Computed values

Nb3Si5C8 [P3m1]
functional: LAK
density of states within about 0.4 eV of the Fermi level: 0.311 states/eV per atom

AgPtB [P-3m1], -1% uniaxial strain along [11-20]
functional: PBEsol
remark: doubtful: the cells may differ in a second way, such as a distortion that only some of them made, so their differences needn't come from the stated change
density of states within about 0.4 eV of the Fermi level: 0.378 states/eV per atom